DFT results

At the PBEsol ΔSCF on HSE06 geometries level, a Ga atom (bonded to 4 O at 1.81 to 1.95 Å; 3.4 Å from the defect's centre; 3.6 Å into the amorphous InGaZnO4 from the interface) at an O vacancy with 2 N in place of 2 O beside it (charge 0; 1.0 Å into the amorphous InGaZnO4 from the interface) in a stack of SiO2 on InGaZnO4 (both amorphous) (remark: atoms' shifts narrowly missed their lab check; one small model of the interface; includes a wider rearrangement of the stack) shows a Ga 2p core-level shift relative to the same atom in the defect-free structure of 0.14 eV, a Ga 2p core-level shift in the initial-state approximation, with respect to the same atom in the absence of the defect of 0.17 eV and a final-state component of the Ga 2p CLS vs. the same atom in the defect-free cell of -0.03 eV.
At the r2SCAN ΔSCF level, a Ga atom (with a share of the trapped electrons; neighbours O at 1.83, 1.87 and 1.92 Å; nearest metal Zn at 2.48 Å; 1.68 Å from the defect) at an O vacancy (charge 0; the missing O was bonded to 1 Ga and 2 Zn; nearest metals Zn at 1.4 Å, Ga at 1.7 Å, Zn at 1.9 Å, Ga at 3.1 Å and Ga at 3.4 Å) in amorphous Ga-Zn-O with Ga:Zn = 1:1 (remark: not checked against measurements; a learned potential made the glass) shows a Ga 2p core-level shift (CLS) from the mean Ga binding energy in the pristine film of -0.41 eV.
At the HSE06 ΔSCF on r2SCAN geometries level, a Ga atom (with a share of the trapped electrons; neighbours O at 1.92, 1.92 and 1.97 Å; nearest metal Ga at 2.50 Å; 1.87 Å from the defect) at an O vacancy (charge 0; the missing O was bonded to 4 Ga; nearest metals Ga at 1.9 Å, Ga at 1.9 Å, Ga at 2.4 Å, Ga at 2.8 Å and Ga at 3.1 Å) in amorphous In-Ga-O with In:Ga = 1:5 (remark: not checked against measurements; a learned potential made the glass; includes a lasting rearrangement of the glass) shows a Ga 2p core-level shift (CLS) from the mean Ga binding energy in the pristine film of -0.66 eV.
According to r2SCAN ΔSCF, a Ga atom (with a share of the trapped electrons; neighbours O at 1.86, 1.86 and 1.95 Å; nearest metal In at 2.59 Å; 3.9 Å from the defect) at interstitial H (charge -1; as a hydroxyl; nearest metals Ga at 2.5 Å, Zn at 2.5 Å, Ga at 2.5 Å, Ga at 2.5 Å and Ga at 2.7 Å) in amorphous 1:4:1 indium-gallium-zinc oxide (remark: not checked against measurements; a learned potential made the glass; metals trap two of the electrons, and in HSE06 such forms are almost never as stable as charge +1; includes a lasting rearrangement of the glass; without the cell's charged background, about 0.2 eV higher per unit of positive charge) has a Ga 2p core-level shift (CLS) from the mean Ga binding energy in the pristine film of -0.25 eV.
At the r2SCAN ΔSCF level, a Ga atom (with a share of the trapped electrons; neighbours O at 1.87, 1.88 and 1.91 Å; nearest metal In at 2.73 Å; 2.6 Å from the defect) at interstitial H (charge -1; as a hydroxyl; nearest metals Ga at 2.6 Å, In at 2.7 Å, In at 2.7 Å, Zn at 2.8 Å and Zn at 2.8 Å) in amorphous 3:1:2 indium-gallium-zinc oxide (remark: not checked against measurements; a learned potential made the glass; metals trap two of the electrons, and in HSE06 such forms are almost never as stable as charge +1; includes a lasting rearrangement of the glass; without the cell's charged background, about 0.2 eV higher per unit of positive charge) shows a Ga 2p core-level shift (CLS) from the mean Ga binding energy in the pristine film of -0.22 eV.
According to HSE06 ΔSCF on r2SCAN geometries, a Ga atom (with a share of the trapped electrons; neighbours O at 1.88, 1.96, 2.00 and 2.22 Å; nearest metal In at 2.86 Å; 1.57 Å from the defect) at an O vacancy with one H 2.1 Å away (charge -1; as H on metal; the missing O was bonded to 2 In and 1 Ga; the metals nearest to the vacant site are Ga at 1.6 Å, In at 2.0 Å, In at 2.2 Å, In at 3.7 Å and Ga at 3.7 Å) in amorphous In-Ga-O with In:Ga = 1:1 (remark: not checked against measurements; a learned potential made the glass; it may ionize in a larger cell; metals trap two of the electrons, and in HSE06 such forms are almost never as stable as charge +1; without the cell's charged background, about 0.2 eV higher per unit of positive charge) has a Ga 2p core-level shift (CLS) from the mean Ga binding energy in the pristine film of -0.92 eV.
According to LAK ΔSCF on r2SCAN geometries, the nearest metal to an H on metal at an O vacancy holding two H (charge 0) in amorphous Ga-Zn-O with Ga:Zn = 5:1 (remark: not checked against measurements; a learned potential made the glass; some sites include a lasting rearrangement of the glass) has an average Ga 2p chemical shift at 16 gallium sites from the mean gallium binding energy in the defect-free film of -0.11 eV, a Ga 2p binding energy minus its mean value in the defect-free film (minimum over 16 Ga sites) of -0.48 eV, a highest Ga 2p core-level shift among 16 Ga sites, relative to the mean Ga 2p binding energy of the defect-free film of 0.21 eV, a 1σ of the Ga 2p CLS (N = 16 sites with Ga as that atom) of 0.21 eV, a mean Ga 2p binding-energy shift of the 6 sites coordinated by 3 O and 1 H, referenced to the mean for Ga in the defect-free film of -0.10 eV and a mean Ga 2p binding-energy shift of the 3 sites coordinated by 3 O and 2 H, referenced to the mean for Ga in the defect-free film of 0.15 eV.
According to r2SCAN ΔSCF, a Ga atom (with a share of the trapped electrons; neighbours O at 1.86, 1.90 and 1.93 Å; nearest metal In at 2.69 Å; 4.2 Å from the defect) at an O vacancy holding one H (charge -1; as H on metal; the missing O was bonded to 1 In, 1 Ga and 2 Zn; nearest metals Zn at 1.8 Å, Zn at 1.9 Å, Ga at 2.1 Å, In at 2.4 Å and In at 3.4 Å) in amorphous 2:3:1 indium-gallium-zinc oxide (remark: not checked against measurements; a learned potential made the glass; metals trap two of the electrons, and in HSE06 such forms are almost never as stable as charge +1; without the cell's charged background, about 0.2 eV higher per unit of positive charge) has a Ga 2p core-level shift (CLS) from the mean Ga binding energy in the pristine film of -0.61 eV.
At the r2SCAN ΔSCF level, a Ga atom (with a share of the trapped electrons; neighbours O at 1.88, 1.89 and 1.93 Å; nearest metal Ga at 2.56 Å; 1.48 Å from the defect) at an O vacancy with one H 2.8 Å away (charge -1; as H on metal; the missing O was bonded to 2 Ga and 2 Zn; the metals nearest to the vacant site are Ga at 1.5 Å, Ga at 1.6 Å, Zn at 2.5 Å, Zn at 2.8 Å and Ga at 3.6 Å) in underdense amorphous InGaZnO4 of density 5.24 g/cm³ (remark: not checked against measurements; a learned potential made the glass; metals trap two of the electrons, and in HSE06 such forms are almost never as stable as charge +1; without the cell's charged background, about 0.2 eV higher per unit of positive charge) shows a Ga 2p core-level shift (CLS) from the mean Ga binding energy in the pristine film of -0.47 eV.
At the HSE06 ΔSCF on r2SCAN geometries level, a Ga atom (neighbours O at 1.79, 1.85, 1.85 and 2.00 Å; nearest metal Ga at 2.84 Å; 3.05 Å from the defect) at an O vacancy (charge +2; the missing O was bonded to 1 In and 2 Ga; nearest metals Ga at 2.0 Å, In at 2.4 Å, Ga at 3.0 Å, Ga at 3.1 Å and Ga at 3.2 Å) in amorphous 1:2:1 indium-gallium-zinc oxide (remark: not checked against measurements; a learned potential made the glass; without the cell's charged background, about 0.2 eV higher per unit of positive charge) shows a Ga 2p core-level shift (CLS) from the mean Ga binding energy in the pristine film of 0.27 eV.
At the HSE06 ΔSCF on r2SCAN geometries level, a Ga atom (neighbours O at 1.82, 1.83, 1.84 and 2.05 Å; nearest metal Ga at 3.01 Å; 2.62 Å from the defect) at an O vacancy (charge +2; the missing O was bonded to 2 Ga and 1 Zn; nearest metals Zn at 1.8 Å, Ga at 2.1 Å, Ga at 2.6 Å, Zn at 3.0 Å and Ga at 3.3 Å) in amorphous Ga-Zn-O with Ga:Zn = 2:1 (remark: not checked against measurements; a learned potential made the glass; without the cell's charged background, about 0.2 eV higher per unit of positive charge) shows a Ga 2p core-level shift (CLS) from the mean Ga binding energy in the pristine film of 0.42 eV.
At the r2SCAN ΔSCF level, Ca on Ga's site next to a vacancy of N in wurtzite GaN (space group P63mc) (charge 0, atom: Ga with 3 N at 1.92 to 1.96 Å, 1.9 Å from the defect) (remark: such values missed their lab check, which had only other elements) shows a Ga 2p binding energy shift with respect to the pristine bulk of 0.20 eV, an initial-state term of ΔEB(Ga 2p) (defective minus perfect crystal) of 0.61 eV and a ΔEB(Ga 2p) due to final-state effects (vs. the pristine host) of -0.41 eV.
At the HSE06 ΔSCF on r2SCAN geometries level, a Ga atom (with a share of the trapped electrons; neighbours O at 1.87, 1.95 and 1.96 Å; nearest metal In at 2.66 Å; 1.62 Å from the defect) at an O vacancy with one H 2.3 Å away (charge -1; as H on metal; the missing O was bonded to 1 In, 1 Ga and 1 Zn; the metals nearest to the vacant site are Ga at 1.6 Å, In at 1.8 Å, Zn at 2.6 Å, Zn at 2.9 Å and Ga at 3.4 Å) in amorphous In-Ga-Zn oxide (In:Ga:Zn = 2:1:1) (remark: not checked against measurements; a learned potential made the glass; metals trap two of the electrons, and in HSE06 such forms are almost never as stable as charge +1; without the cell's charged background, about 0.2 eV higher per unit of positive charge) shows a Ga 2p core-level shift (CLS) from the mean Ga binding energy in the pristine film of -0.47 eV.
According to r2SCAN ΔSCF, a Ga atom (neighbours O at 1.79, 1.90, 1.91 and 1.94 Å; nearest metal Ga at 2.81 Å; 2.4 Å from the defect) at an O vacancy (charge +2; the missing O was bonded to 1 Ga and 2 Zn; nearest metals Zn at 1.8 Å, Ga at 2.4 Å, Zn at 2.5 Å, Zn at 2.7 Å and Ga at 2.8 Å) in amorphous In-Ga-Zn oxide (In:Ga:Zn = 1:3:6) (remark: not checked against measurements; a learned potential made the glass; includes a lasting rearrangement of the glass; without the cell's charged background, about 0.2 eV higher per unit of positive charge) has a Ga 2p core-level shift (CLS) from the mean Ga binding energy in the pristine film of 0.68 eV.
At the r2SCAN ΔSCF on HSE06 geometries level, a Ga atom (bonded to 1 H at 1.67 Å and 3 N at 1.92 to 1.93 Å; bonded to the added H; 0.9 Å into the GaN from the interface at the Ga face (0001) of GaN) at an N vacancy with added H (charge 0; 0.9 Å into the GaN from the interface at the Ga face (0001) of GaN) in a stack of Al0.25Ga0.75N grown pseudomorphically on GaN(0001) (remark: atoms' shifts narrowly missed their lab check; one small model of the interface; the alloy is an ordered stand-in) shows a Ga 2p core-level shift relative to the same atom in the defect-free structure of 0.29 eV.
At the LAK ΔSCF on r2SCAN geometries level, the nearest metal to an H on metal at an O vacancy holding one H (charge +1) in amorphous Ga-Zn-O with Ga:Zn = 1:5 (remark: not checked against measurements; a learned potential made the glass; without the cell's charged background, about 0.2 eV higher per unit of positive charge; some sites include a lasting rearrangement of the glass) shows an average Ga 2p chemical shift at 10 gallium sites from the mean gallium binding energy in the defect-free film of 0.30 eV, a Ga 2p binding energy minus its mean value in the defect-free film (minimum over 10 Ga sites) of -0.52 eV, a highest Ga 2p core-level shift among 10 Ga sites, relative to the mean Ga 2p binding energy of the defect-free film of 0.66 eV, an average Zn 2p chemical shift at 12 zinc sites from the mean zinc binding energy in the defect-free film of 0.31 eV, a Zn 2p binding energy minus its mean value in the defect-free film (minimum over 12 Zn sites) of -0.12 eV and a highest Zn 2p core-level shift among 12 Zn sites, relative to the mean Zn 2p binding energy of the defect-free film of 0.79 eV.
According to PBEsol ΔSCF on r2SCAN geometries, a Li_i-Si_As pair in zinc-blende GaAs (charge 0, atom: Ga with 1 Si at 2.42 Å, 3 As at 2.46 to 2.52 Å and 1 Li at 2.80 Å, 2.4 Å from the defect) (remark: such values missed their lab check, which had only other elements; one k-point can split like atoms by about 0.3 eV) has a Ga 2p binding energy shift with respect to the pristine bulk of -0.23 eV.
At the HSE06 ΔSCF on r2SCAN geometries level, a Ga atom (neighbours O at 1.91, 1.92, 1.95 and 1.96 Å; H at 1.66 Å; nearest metal Ga at 3.17 Å; 1.66 Å from the defect) at interstitial H (charge -1; as H on metal; nearest metals Ga at 1.7 Å, In at 1.9 Å, Zn at 2.8 Å, Zn at 2.9 Å and Zn at 3.2 Å) in amorphous In-Ga-Zn oxide (In:Ga:Zn = 1:1:2) (remark: not checked against measurements; a learned potential made the glass; usually not the lowest form at this charge; without the cell's charged background, about 0.2 eV higher per unit of positive charge) shows a Ga 2p core-level shift (CLS) from the mean Ga binding energy in the pristine film of -0.05 eV.
At the HSE06 ΔSCF on r2SCAN geometries level, a Ga atom (with a share of the trapped electrons; neighbours O at 1.88, 1.91, 1.95 and 2.11 Å; nearest metal Ga at 2.49 Å; 2.09 Å from the defect) at an O vacancy holding one H (charge -1; as H on metal; the missing O was bonded to 2 In and 2 Ga; nearest metals In at 1.9 Å, Ga at 2.1 Å, In at 2.2 Å, Ga at 2.3 Å and Ga at 3.4 Å) in amorphous In-Ga-O with In:Ga = 2:1 (remark: not checked against measurements; a learned potential made the glass; it may ionize in a larger cell; metals trap two of the electrons, and in HSE06 such forms are almost never as stable as charge +1; includes a lasting rearrangement of the glass; without the cell's charged background, about 0.2 eV higher per unit of positive charge) shows a Ga 2p core-level shift (CLS) from the mean Ga binding energy in the pristine film of -0.60 eV.
At the r2SCAN ΔSCF level, a Ga atom (neighbours O at 1.84, 1.85 and 1.87 Å; H at 1.59 Å; nearest metal Ga at 3.27 Å; 1.59 Å from the defect) at an O vacancy holding one H (charge +1; as H on metal; the missing O was bonded to 2 In and 1 Ga; nearest metals Ga at 1.7 Å, In at 2.4 Å, In at 2.6 Å, In at 3.3 Å and In at 3.6 Å) in amorphous 4:1:1 indium-gallium-zinc oxide (remark: not checked against measurements; a learned potential made the glass; without the cell's charged background, about 0.2 eV higher per unit of positive charge) shows a Ga 2p core-level shift (CLS) from the mean Ga binding energy in the pristine film of 0.09 eV.